compound & space group & case & theory & remark & result \\
\hline
a-InGaZnO (In:Ga:Zn = 10:1:1) & - & O atom (neighbours In at 2.05 Å (which has 5 O), In at 2.09 Å (6 O), In at 2.10 Å (4 O); 2.18 Å from the defect) at an O vacancy (charge +2; the missing O was bonded to 4 In; nearest metals In at 2.2 Å, In at 2.4 Å, In at 2.7 Å, In at 2.8 Å and In at 3.5 Å), broadening = 1 eV, energy calibrated to expt. ZnO peak & LAK with a full core hole on r2SCAN geometries & such values missed their lab check; a learned potential made the glass & O K-edge absorption onset at a cross section of 0.25 Mb 530.69 eV; center of gravity of the O K-edge absorption from 528 to 548 eV 538.71 eV; 1st peak energy in O K-XANES (of 5 peaks) 531.7 eV; E_peak (O K-edge XAS, 2nd of 5 peaks) 536.4 eV; E_peak (O K-edge absorption, peak 3 of 5) 538.6 eV; oxygen K-edge absorption peak energy (4th of 5 peaks) 543.5 eV \\
N_O point defect close to the interface of amorphous SiO₂ on amorphous InGaZnO₄ & - & 0.3 Å from interface 1 in a-SiO₂, coordinated by 1 In, 1 Si and 1 Zn & HISS & one site in one model; includes a wider rearrangement of the stack; not converged with the cell's size; an unsure charge correction; its depth differs with its charge; the same calculation in HSE06 missed its lab check & Fermi level above the amorphous InGaZnO₄ VBM at which charge states +5 and +1 have equal formation energy 2.21 eV \\
gallium nitride (GaN) & - & substitutional Mn on the Ga site complexed with a missing N atom, charge -1, spin 2, about C1 symmetry, nucleus: Ga with 3 N at 1.97 to 2.02 Å, 2.76 Å from the atom with the most spin & PBEsol on HSE06 geometries & may be spin-contaminated; the isotropic part lacks core polarization & A_iso(⁶⁹Ga) -241 MHz; b(⁶⁹Ga) (axial hf term, A∥ = a + 2b) -5.99 MHz \\
the second transition state in the aqueous cleavage of the Si-O bond of Si(OH)2F-OH by H2F3⁻ & - & 3 further explicit waters, etchant at 1 mol/L, associative path; at this point: 3 H transfers & B3LYP-D4/C-PCM & - & Si-O bond distance (bond to the leaving group) 1.716 Å; absolute value of the imaginary frequency 509 cm^-1 \\
O₃ on hydroxylated monoclinic ZrO₂(001) with 7.5 bridging OH per nm² & - & non-dissociative adsorption, θ = 0.93 nm⁻² & ωB97M-V//r2SCAN+rVV10 & not checked against measurements & E_ads (negative for stable adsorption) -0.31 eV \\
a-InGaZnO (In:Ga:Zn = 5:1:6) & - & Zn atom (neighbours O at 1.97, 1.99 and 2.03 Å; H at 1.54 Å; nearest metal Zn at 2.97 Å; 1.54 Å from the defect) at an O vacancy with one H 2.6 Å away (charge -1; as H on metal; the missing O was bonded to 2 In and 2 Zn; the metals nearest to the vacant site are In at 1.6 Å, In at 1.9 Å, Zn at 2.6 Å, Zn at 2.7 Å and Zn at 2.9 Å) & DFT (r2SCAN) & such values missed their lab check; a learned potential made the glass; it may ionize in a larger cell; metals trap two of the electrons, and in HSE06 such forms are almost never as stable as charge +1 & ⁶⁷Zn quadrupolar coupling constant C_Q -25.2 MHz; EFG tensor asymmetry 0.31 \\
zinc-blende GaAs & F-43m & Mg on Ga's site next to interstitial H, in its lowest form at each charge & DFT (r2SCAN) & the pair may not be bound & lowest principal value of the elastic dipole tensor for q = -2, EF = E_VBM (positive = expansive) 1.7 eV; middle eigenvalue of the elastic dipole tensor, charge state -2, EF at the valence band maximum (positive for lattice expansion) 5.9 eV; largest eigenvalue of the defect force-dipole tensor at charge -2, with the Fermi level at the valence band edge (positive when the defect expands the lattice) 6.1 eV \\
Al substituting for Si at the coincidence interface of tetragonal MoSi2(110) with Ta-terminated WC-type TaN(0001) & - & substituting for Si 1.0 Å from the interface plane, one solute atom per 0.71 nm², matched at 4:9 surface cells, rotated by 0.1°, TaN strained by 2.8% and 2.5% & DFT (r2SCAN) & not checked against measurements; an idealized interface, with no sites tried inside the TaN & ΔE_seg from a substitutional site in bulk MoSi₂ (negative = attractive) -0.26 eV \\
amorphous In-Ga-O with In:Ga = 1:1 & - & In atom (bonded to 4 O; 3.31 Å from the defect) at an O vacancy with one H 3.4 Å away (charge -1; as H on metal; the missing O was bonded to 3 In and 1 Ga; the metals nearest to the vacant site are In at 1.5 Å, In at 2.0 Å, Ga at 2.2 Å, In at 3.3 Å and Ga at 3.6 Å) & HSE06 on r2SCAN geometries & such values missed their lab check, which had only other elements; a learned potential made the glass; metals trap two of the electrons, and in HSE06 such forms are almost never as stable as charge +1 & ¹¹⁵In quadrupolar coupling constant C_Q 445 MHz \\
amorphous Ga-Zn-O with Ga:Zn = 1:5 & - & O atom (neighbours Zn at 1.88 Å (which has 4 O), Zn at 1.89 Å (3 O), Zn at 1.95 Å (4 O), Zn at 2.09 Å (5 O); 2.82 Å from the defect) at interstitial H (charge -1; as H on metal; nearest metals Zn at 1.6 Å, Zn at 1.8 Å, Zn at 3.0 Å, Zn at 3.0 Å and Zn at 3.2 Å) & LAK on r2SCAN geometries & such values missed their lab check; a learned potential made the glass; usually not the lowest form at this charge & ¹⁷O quadrupole coupling constant (C_Q) 1.12 MHz; EFG tensor asymmetry 0.58 \\
rhombohedral bismuth telluride & - & substitutional Co on the Bi site & r2SCAN+rVV10 with HSE06 band edges & spin-orbit coupling matters here, and is left out; less sure for a partly filled d or f shell; a charge may not be stable; this method missed its lab check & double acceptor level (-1/-2) above Ev 0.70 eV; double acceptor level (-1/-2) below Ec 0.14 eV \\
the fourth transition state in the aqueous oxidation of the Si-Si bond of SiF3-SiH2SiH3 (a cluster model of silicon) by HO2⁻ & - & 3 further explicit waters, etchant at 1 mol/L, multistep oxidation; at this point: 2 Si-O bonds form, Si-Si breaks, O-O breaks and H transfer & ωB97M-V/SMD//B3LYP-D4 & - & Wiberg bond index of the Si–Si bond to the leaving group 0.63; IAO net charge q(Si) of the central atom 1.78 e; IAO charge on the leaving Si 0.12 e \\
amorphous In-Ga-Zn oxide (In:Ga:Zn = 5:1:3) & - & O atom (neighbours Zn at 1.92 Å (which has 4 O), Zn at 2.06 Å (4 O), In at 2.13 Å (5 O), In at 2.37 Å (6 O); 2.03 Å from the defect) at an O vacancy (charge +2; the missing O was bonded to 1 In and 3 Zn; nearest metals Zn at 2.2 Å, In at 2.2 Å, Zn at 2.3 Å, Zn at 2.3 Å and In at 2.8 Å) & r2SCAN with half a core hole & such values missed their lab check; a learned potential made the glass & O K-edge absorption onset shift relative to the same atom without the defect 0.43 eV; E_centroid(with defect) − E_centroid(without defect) for the same atom's O K-edge absorption 0.35 eV \\
the reaction Sc(acac)3* → Sc(CH3C(O)CHC(CH2)O)(acac)2* + H* on Sc/Si-terminated ScSi(010) (axes c < a < b) & - & acac: acetylacetonate & rev-vdW-DF2 & - & r(C···H) of the scissile bond in the transition structure 1.70 Å; magnitude of the imaginary frequency at the transition state in the rigid-slab approximation 912 cm^-1; net adsorbate charge at the transition state from Bader analysis -2.52 e; zero-point energy correction to the forward activation energy -0.17 eV \\
protonolysis reaction HfCl₃F(g) + HF(g) → HfCl₂F₂(g) + HCl(g) & - & - & transition-state theory with Eckart tunneling on r2SCAN-D4//ωB97X-D3(BJ) & the same calculation in ωB97M-V missed its lab check on rates & base-10 logarithm of the limiting high-pressure rate constant k∞ in cm³ molecule⁻¹ s⁻¹ at 100 °C -10.7; base-10 logarithm of the limiting high-pressure rate constant k∞ in cm³ molecule⁻¹ s⁻¹ at 200 °C -11.1; base-10 logarithm of the limiting high-pressure rate constant k∞ in cm³ molecule⁻¹ s⁻¹ at 300 °C -11.4; base-10 logarithm of the limiting high-pressure rate constant k∞ in cm³ molecule⁻¹ s⁻¹ at 400 °C -11.6 \\
amorphous SiO2 with 4.1 OH per nm² & - & surface O atom (bonded to Si, and to Ta of the adsorbate; accepting an H bond from O; 0.2 Å below the adsorbate-free surface's top heavy atom; one of 2 alike) beside the adsorbed product of the step O-H* + O-Ta(NMe2)4* → (O)2Ta(NMe2)3* + HNMe2 (earlier: Ta(NMe2)5 binds at O-H and loses NMe2 as HNMe2), coverage 0.69 per nm² & r2SCAN ΔSCF on r2SCAN+rVV10 geometries & its lab check passed, but had no case like this; one small patch, and a learned potential made the glass; the surface is metastable, as it has a lower form; the product may have lower forms & EB(O 1s) (adsorbate-free surface E_vac = 0, calibrated to one experimental line) 536.38 eV; oxygen 1s core-electron binding energy shift (ΔCEBE) from the same level in the substrate -1.82 eV; O 1s CLS in the initial-state approximation, relative to the substrate peak -1.14 eV; O 1s XPS shift due to final-state effects, measured from the substrate's own peak -0.68 eV \\
aluminum substituted on an Si site at the coincidence interface of tetragonal MoSi₂(110) with Si-terminated 3C-polytype SiC(111) & - & interfacial solute density of one atom per 0.71 nm², 4:9 surface cells in coincidence at 0.1°, SiC side strained by -2% and -2.3% & DFT (PBEsol) & the same calculation in r2SCAN missed its lab check; an idealized interface, with no sites tried inside the SiC; includes a transfer of charge that parted faces wouldn't have & ΔW_sep per solute atom (Rice-Wang), solute on the SiC fracture surface, negative for embrittlement -0.11 eV \\
the transition state for diffusion of O into the Si-terminated hexagonal MoSi2(10-11) surface & - & the most weakly bound atom of an adsorbed layer of 5.6 O atoms/nm² (4 per cell), with the others left on the surface, between its most stable site on the surface and that up to 2.15 Å deep & rev-vdW-DF2 & rough, as the saddle is mainly a motion of other atoms; the saddle leads to a state with a displaced host atom & lower of the two O vibrational frequencies perpendicular to the path (host atoms fixed) 356 cm^-1; ν⊥(O) (higher of two modes perpendicular to the path, fixed host) 501 cm^-1 \\
CH₃CH₂OH adsorbate on Pt(111) & - & - & detailed balance with unit sticking on rev-vdW-DF2 & this method missed its lab check on binding energies & base-10 logarithm of the desorption rate constant in s⁻¹ at 200 °C 9.6; base-10 logarithm of the desorption rate constant in s⁻¹ at 300 °C 10.7; base-10 logarithm of the desorption rate constant in s⁻¹ at 400 °C 11.4 \\
cubic hafnium nitride (HfN) & Fm3̄m & Iᵢ migration, resting state I_N plus kicked-out N, rate-limiting saddle of three-dimensional migration, CN = 4 N + 4 Hf, off-lattice host N and Hf & DFT (r2SCAN) & - & energy ħω of the lower of the two I modes transverse to the diffusion path (frozen lattice) 28 meV; higher I vibrational frequency ħω normal to the jump path in a rigid host lattice 34 meV \\
surface reaction RhCl(PF₃)₂* + Al* ⟶ Rh(PF₃)₂* + AlCl* on the Rh(100) slab & - & - & RPBE//rev-vdW-DF2 & this method puts whole depositions too far uphill; a bond is so stretched that an adsorbate may be little more than its pieces; a ligand is bound by another atom than usual & ΔE_rxn (species adsorbed separately) -0.56 eV \\
tetragonal tin (Sn) & I4₁/amd & β-Sn structure, uniaxial tension along [110], other stress components relaxed & DFT (r2SCAN) & - & minimum eigenvalue of the acoustic tensor at 12.5% tensile strain 1.6 GPa \\
Ge(001)-(2×1) with all other surface sites capped by Cl & - & reaction F* + H* → HF(g) (recombinative desorption) at the two atoms of one dimer (Ge-F and Ge-H), 2.56 nm² simulation cell & r2SCAN+rVV10 & - & zero-point energy correction to the activation energy -0.08 eV; zero-point correction to ΔE_rxn, to the separated products -0.01 eV \\
bare Ir(111) & - & ordered monolayer of the thiol C6HF5S (R-SH → RS* + ½ H2, R = pentafluorophenyl), 3.14 molecules per nm², 2 per cell & rev-vdW-DF2 & this kind of calculation missed its lab check; such tilts were far too large; a ring has leant over, and binds through its carbons & tail tilt ⟨θ⟩ from the surface normal 44 deg \\
4H-silicon carbide & - & C-on-Si antisite defect complexed with substitutional vanadium on the Si site, global-minimum configuration found for each charge state & hybrid DFT (HSE06) & not checked against measurements & lowest principal value of the elastic dipole tensor for q = -1, EF = E_VBM (positive = expansive) -8.2 eV; middle eigenvalue of the elastic dipole tensor, charge state -1, EF at the valence band maximum (positive for lattice expansion) -6.5 eV; largest eigenvalue of the defect force-dipole tensor at charge -1, with the Fermi level at the valence band edge (positive when the defect expands the lattice) -3.5 eV \\
otherwise clean InP(111)A with the 2×2 reconstruction & - & reaction H2(g) + Cl* → H* + HCl(g) (exchange with a surface group; the molecule's H atom bonds to the surface group's Cl atom, and the rest of the molecule stays on the surface) at a surface In atom, neighbouring P site occupied by H, cell area 1.80 nm² & HSE06-D3(BJ)//r2SCAN+rVV10 & not checked against measurements & reaction energy ΔE, separated reactants → separated products 1.30 eV \\
clean (110) surface of molybdenum & - & band of the scissor of CH2 bonded to C and three Mo (one mode per cell) at the reacting site after the step ZnEt2 → ZnEt* + Et*, slab model with a cell area of 1.1 nm² & DFT (PBEsol) & not checked against measurements; the product may have lower forms & absolute IR intensity A per cell (E-field perpendicular to the surface) 1.6 km/mol \\
a shorted capacitor of wurtzite Al0.67Sc0.33N (0001) between Ru(0001) electrodes & - & 8 cation planes thick, ordered alloy with zigzag chains of the rarer cation, hcp Ru strained to fit the film, abrupt single-domain model, with 1/3 N added for each outermost cation at its top interface & TASK on r2SCAN+rVV10 geometries & not checked against measurements & difference in average electron barrier height of the two interfaces (polarization up minus down) -0.24 eV \\
O vacancy near the interface in Hf₀.₅Zr₀.₅O₂/SiO₂/Si(001) & - & 1.1 Å into the amorphous Hf0.5Zr0.5O2 from interface 2, the first interface of SiO2 with Hf0.5Zr0.5O2, at a site bonded to 1 Hf + 2 Zr & hybrid DFT (HSE06) & one site in one model & integrated spin density in charge state 0 0.00 Bohr magnetons; minimum cross-vacancy Hf-Zr distance, q = 0 3.27 Å \\
VN & P-6m2 & Be on V's site & optB86b-vdW on r2SCAN geometries & not checked against measurements; a structure wasn't relaxed in its final electronic state & dissolution energy of Be with elemental bulk Be and V as reference states 3.51 eV \\
gaseous BCl2(hfac) & - & name: dichloro(hexafluoroacetylacetonato)borane & G0W0@ωB97X-D3(BJ)//ωB97X-D3(BJ) & not checked against measurements & binding energy of occupied level 18 counted down from the HOMO, degenerate levels counted once 20.2 eV; binding energy of occupied level 19 counted down from the HOMO, degenerate levels counted once 21.2 eV; binding energy of occupied level 20 counted down from the HOMO, degenerate levels counted once 21.3 eV; binding energy of occupied level 21 counted down from the HOMO, degenerate levels counted once 21.5 eV; binding energy of occupied level 22 counted down from the HOMO, degenerate levels counted once 22.6 eV; binding energy of occupied level 23 counted down from the HOMO, degenerate levels counted once 23.3 eV \\
gallium phosphide (GaP) & - & substitutional Zr on the Ga site, charge -1, spin 1, about Td symmetry, nucleus: Ga with 4 P at 2.36 Å, 6.69 Å from the atom with the most spin, mean of 12 alike & hybrid DFT (HSE06) & the isotropic part lacks core polarization & A_iso(⁶⁹Ga) 3.59 MHz; b(⁶⁹Ga) (axial hf term, A∥ = a + 2b) 0.07 MHz \\